{"compound": "Ti2RuIr", "space_group": "P4/mmm", "system": "(311) surface", "method": "r2SCAN", "specific surface energy [J/m2]": 2.43}
{"compound": "PbCoMnF6 (11-22) surface", "space_group": "P312, #149", "method": "r2SCAN", "specific surface energy [J/m2]": 0.42}
{"compound": "Cu4Ga3AlTe8", "space_group": "C2", "system": "(100) surface", "method": "r2SCAN+rVV10", "specific surface energy [J/m2]": 0.59}
{"compound": "RuZn (001) surface", "space_group": "P4/nmm, #129", "method": "LDA", "specific surface energy [J/m2]": 1.24}
{"compound": "Rh2Si3Te3 (100) surface", "space_group": "Pc, #7", "method": "r2SCAN+rVV10", "specific surface energy [J/m2]": 0.59}
{"compound": "Y6Mg3O2N2Se6F2 (1-22) surface", "space_group": "P-1, #2", "method": "r2SCAN+rVV10", "specific surface energy [J/m2]": 0.76}
{"compound": "Y2Mg2NiCuBi4 (01-18) surface", "space_group": "R3m, #160", "system": "without spin polarization", "method": "r2SCAN+rVV10", "specific surface energy [J/m2]": 0.89}
{"compound": "PbMg15Sb8N24", "space_group": "P1", "system": "(101) surface", "method": "r2SCAN", "remark": "may be polar", "specific surface energy [J/m2]": 1.33}
{"compound": "NaMg2GaTe4", "space_group": "Pmn21", "system": "(230) surface", "method": "r2SCAN+rVV10", "specific surface energy [J/m2]": 0.38}
{"compound": "Sc3C2 (103) surface", "space_group": "Fddd, #70", "method": "r2SCAN", "specific surface energy [J/m2]": 1.24}
{"compound": "LiMgBeInTe4 (110) surface", "space_group": "I-4, #82", "method": "r2SCAN+rVV10", "specific surface energy [J/m2]": 0.46}
{"compound": "Bi3SnO7 (001) surface", "space_group": "C222_1, #20", "method": "r2SCAN+rVV10", "remark": "perhaps lowered by a distortion", "specific surface energy [J/m2]": 0.78}
{"compound": "Ti4Be2C5 (0001) surface", "space_group": "P-3m1, #164", "method": "r2SCAN", "specific surface energy [J/m2]": 1.88}
{"compound": "AgAuScInO4 (11-20) surface", "space_group": "R3m, #160", "method": "r2SCAN+rVV10", "specific surface energy [J/m2]": 1.28}
{"compound": "CuTcO4", "space_group": "P3121", "system": "(11-22) surface", "method": "r2SCAN+U+rVV10", "remark": "perhaps lowered by a distortion", "specific surface energy [J/m2]": 0.39}
{"compound": "TbIr3B2 (21-31) surface", "space_group": "P6/mmm, #191", "method": "r2SCAN", "specific surface energy [J/m2]": 2.15}
{"compound": "Hf2CN (10-12) surface", "space_group": "P6_3/mmc, #194", "method": "r2SCAN", "specific surface energy [J/m2]": 2.29}
{"compound": "LaZn3As3", "space_group": "R-3", "system": "(10-11) surface", "method": "r2SCAN", "specific surface energy [J/m2]": 0.58}
{"compound": "titanium dichloride (0001) surface", "space_group": "P6_3/mmc, #194", "method": "r2SCAN+D4", "specific surface energy [J/m2]": 0.10}
{"compound": "Bi3ScTa12O36 (10-1) surface", "space_group": "Pm, #6", "method": "r2SCAN", "specific surface energy [J/m2]": 0.84}
{"compound": "ordered Sn0.75Ge0.25Te (10-11) surface", "space_group": "R3m, #160", "system": "another cut of the same face", "method": "r2SCAN+rVV10", "specific surface energy [J/m2]": 0.36}
{"compound": "gallium antimonate (110) surface", "space_group": "I4_1md, #109", "method": "r2SCAN", "specific surface energy [J/m2]": 1.34}
{"compound": "ZnCN2", "space_group": "I-42d", "system": "(110) surface", "method": "r2SCAN+rVV10", "specific surface energy [J/m2]": 0.53}
{"compound": "Li2Ca6NiCu3As6 (11-21) surface", "space_group": "P-62m, #189", "system": "without spin polarization", "method": "r2SCAN+rVV10", "specific surface energy [J/m2]": 1.01}